First-principles data

compound  symmetry  functional  electron effective mass [mₑ]
AuGaAsCl  I212121, #24  PBE+D3(BJ)  0.11